Calculated properties

Formula  System  Method  Bader charge on the adsorbate (net) [e]  Change in work function due to adsorption [eV]  Maximum harmonic vibrational wavenumber of the adsorbate [cm-1]
HCHO adsorbed on Mo(110) precovered with 1.1 PhMe per nm²  1.75 nm² cell  rev-vdW-DF2  -1.02  -0.08  2938